First-principles data

Crystal  Symmetry  System  Functional  Calculated bandgap [eV]  experiment
orthorhombic tridymite (silica)  C222_1  (110) surface, t_film = 4.4 Å  hybrid DFT (HSE06)  7.27  bulk SiO2 (amorphous): band gap 8.9 eV (approximate)
SrHf5 (110) surface  P2/m  t_film = 8.3 Å  DFT (r2SCAN)  0.00  -
SiGe (100) surface  Imm2  5.9 Å layer with hydrogen surface passivation  HSE06@PBE  2.19  Si0.5Ge0.5 (alloy, amorphous): optical gap 1.45 eV (film, hydrogenated a-Si,Ge:H, about 50 at.% Ge, glow discharge, Tauc plot)
LaY4N5 (11-20) surface  R-3m  t_film = 3.5 Å  DFT-PBE  0.83  -
cubic perovskite barium titanate  -  -  DFT-PBE  1.67  band gap 3.41 eV (thermal gap from high-temperature equilibrium conductivity (above 600 C), conductivity minimum vs PO2)
BiInO3 (bismuth indate)  R32  -  HSE06@PBE  2.81  -
Fe2Ni  C2/m  -  DFT-PBE  0.00  -
CuGaPCl (11-20) surface  R3m  t_film = 7.7 Å  hybrid DFT (HSE06)  2.87  -
InAl2As2Sb  Imm2  -  HSE06@PBE  1.21  -
BiSbTe3  R3m  2D slab, 3-layer-thick film  PBE+D3(BJ)  0.35  -
B1 aluminum nitride  -  -  DFT-PBE  4.69  AlN (adamantine, P63mc): band gap 6.2 eV (300 K)
B2CS (11-20) surface  R3m  t_film = 4.3 Å  DFT-PBEsol  0.00  -
Sc3BiSb4Se4Te8  -  sheet  hybrid DFT (HSE06)  1.33  -
K2TiF6 (potassium hexafluorotitanate)  P-3m1  (10-10) surface, t_film = 19.8 Å  DFT-PBE  4.92  -
β-TaNO  -  -  PBE0@PBE  3.95  band gap 2.5 eV
hexagonal vanadium disilicide (0001) surface  -  t_film = 12.6 Å  DFT (r2SCAN)  0.00  bulk VSi2 (P6222): band gap 0 eV (a metal, no gap)